First-principles data

When Ti8Ru6CuAg (Fmm2) is calculated with DFT-r2SCAN, the average DOS within approximately ±0.4 eV of the Fermi level is 0.587 states/eV per atom and the mixing energy relative to Ti4Ru3Cu and Ti4Ru3Ag in the Fmmm structure is -0.088 meV per atom.

When the (110) La2RuPd surface (Fm-3m) (7.5 Å thick layer) is calculated with r2SCAN+SOC, the work function is 3.2 eV.

When Ag2TlAsS4 (I222) is calculated with WC, the average electron effective mass is 0.93 m_e.

When the Ga_Zn defect in Sr3ZnPtO6 (R-3c) (on 1 of 4 sublattice sites) is calculated with DFT-HSE06, the total spin moment per cell is 1 μ_B and the maximum local spin moment is 0.284 μ_B.

When the (110) CaYPt2 surface (Fm-3m) (7.3 Å thick layer) is calculated with r2SCAN+SOC (remark: doubtful: it includes the strain energy of another functional's geometry), the surface energy σ is 1.0 J m⁻².

When the (10-10) HfMoSi surface (P-62m) (6.1 Å thick layer) is calculated with HSEsol, the work function is 4.1 eV.

We ran r2SCAN+D3(BJ) on the Mo_Si defect in orthorhombic silicon(IV) selenide (on 1 of 12 sublattice sites) and found that its substitution energy is 1.8 eV.

When the Hg_As^0 defect in Cs2K2HgAs2 (R-3m) (28-atom supercell) is calculated with DFT-HSE06, the theoretical width of the largest electronic gap close to EF is 0.382 eV, the total spin moment per cell is 1 μ_B and the maximum local spin moment is 0.064 μ_B.

When Pd6AlSn2 (P-62m) is calculated with SevenNet-0 (machine-learned potential) (remark: doubtful: it relaxed to a cell whose proportions differ from the given one's by over 8%), the K0 is 138 GPa.

We ran DFT-r2SCAN on Zr substituting for Hf in Hf2Ni2AlSb (Fdd2) (1 in 8) and found that its unit-cell edge length a is 8.467 Å, its lattice constant b is 8.475 Å, its c is 11.97 Å, its average distance from the dopant site to its 10 nearest neighbors is 2.844 Å and its atomic volume change ΔΩ/Ω0 is 0.251 %.

We ran DFT-PBEsol on the (110) CoNiGeSi surface (Pmm2) (6.7 Å thick layer) and found that its surface energy σ is 1.3 J m⁻².

When the (010) PtSn4-type IrSn4 surface (23.0 Å thick layer) is calculated with DFT-PBEsol, the work function is 4.2 eV.

When the Al_Hf defect in AlB2-type hafnium diboride (P6/mmm) (with 12.5% aluminum) is calculated with HSE03, the average DOS within approximately ±0.4 eV of the Fermi level is 0.078 states/eV per atom.

We ran DFT-PBEsol on a (110)-cut slab of Fe5WSi4 (thickness t ≈ 8 Å (ordered-cell indices)) and found that its average DOS within approximately ±0.2 eV of the Fermi level is 0.845 states/eV per atom.

We ran DFT-r2SCAN on Ir substituting for Mn (next to 3 Al and 9 Mn) in γ2-Mn5Al8 (R3m) (1 in 10) (remark: doubtful) and found that its total spin moment per cell is 27.18 μ_B.

When the Vac_Ti^0 defect in Ti3IrRhIn3 (P-6) (24-atom supercell, referenced to the pure elements) is calculated with DFT-PBEsol, the ΔEf is 2.6 eV.

We ran DFT-PBEsol on Pb4SSe2Te (P4/mmm) and found that its single-crystal elastic constant C44 is 15.47 GPa, its isotropic Poisson ratio (VRH) is 0.270, its aggregate compressional wave velocity VP is 3.301 km/s, its polycrystalline shear wave velocity is 1.853 km/s and its Debye temperature from elastic constants is 199.8 K.

When the Va_Sc^0 defect (9-fold site) in Sc2V2GeSi (P4mm) (24-atom supercell, referenced to the pure elements) is calculated with PET-OMat-S (machine-learned potential), the ΔEf is 3.5 eV.

We ran r2SCAN+rVV10 on the Fe_Si defect in monoclinic dibarium magnesium disilicate (on 1 of 8 sublattice sites) and found that its total spin moment per cell is 4 μ_B and its maximum local spin moment is 2.945 μ_B.

We ran DFT-PBEsol on the P_N defect in manganese mononitride (MnN) (I4/mmm) (on 1 of 16 sublattice sites) and found that its unit-cell edge length a is 2.940 Å, its c is 4.091 Å, its average distance from the dopant site to its 6 nearest neighbors is 2.221 Å and its atomic volume change ΔΩ/Ω0 is 3.943 %.

We ran DFT-r2SCAN on the Sr_La defect in GdFeO3-type lanthanum titanium trioxide (on 1 of 8 sublattice sites) and found that its substitution energy is -0.3 eV.

When a neutral C interstitial in Co2Pt (I4/mmm) (27-atom cell) is calculated with DFT-PBEsol, the largest host-atom relaxation distance is 0.198 Å.

When the Cd_Sb defect in Zr4Bi2Sb (I-42d) (on 1 of 4 sublattice sites) is calculated with DFT-r2SCAN, the substitution energy is 1.7 eV.

When the (010) PtAg3 surface (C2/m) (4.2 Å thick layer) is calculated with DFT-PBEsol, the average DOS within approximately ±0.2 eV of the Fermi level is 0.483 states/eV per atom.

When K substituting for Sr in SrPdF4 (I4/mcm) (1 in 4) is calculated with DFT-r2SCAN, the unit-cell edge length a is 5.830 Å, the c is 10.81 Å, the average distance from the dopant site to its 8 nearest neighbors is 2.655 Å and the atomic volume change ΔΩ/Ω0 is 1.364 %.

When the (100) surface of Zr5In (Cmmm) (6.6 Å film) is calculated with DFT-HSE06, the theoretical band gap is 0.0 eV.

When the Cl_O defect (1-fold site) in SrCaS2O8 (P-3m1) (on 1 of 24 sublattice sites) is calculated with MS1, the theoretical width of the largest electronic gap close to EF is 2.840 eV and the theoretical E_gap (HOMO-LUMO) is 1.573 eV.

We ran WC on Sc3PdPt2Sn3 (P-62m) and found that its average DOS within approximately ±0.4 eV of the Fermi level is 0.382 states/eV per atom.

We ran rSCAN on the Hf_Y defect in thortveitite-type YPS (on 1 of 6 sublattice sites) and found that its total spin moment per cell is 1 μ_B and its maximum local spin moment is 0.553 μ_B.

When the (11-20) surface of Nb4B2SnGe (P-6m2) (4.9 Å film) is calculated with r2SCAN+SOC (remark: doubtful), the average DOS within approximately ±0.2 eV of the Fermi level is 0.519 states/eV per atom.

We ran SCAN+rVV10 on a (110)-cut slab of K2CuO2 (thickness t ≈ 11 Å (ordered-cell indices)) and found that its maximum local spin moment is 0.399 μ_B.

When the (001) scheelite gadolinium orthoniobate surface (5.5 Å thick layer) is calculated with PBEsol+SOC, the surface energy σ is 0.8 J m⁻².